{"formula": "single indium adatom at a close-packed step of Ir(100)", "xc": "RPBE", "energy change on moving from the terrace to the foot of the step [eV]": -0.191}
{"formula": "single cobalt adatom at a close-packed step of Au(100)", "xc": "r²SCAN+rVV10", "energy change on moving from the terrace to the foot of the step [eV]": -0.218}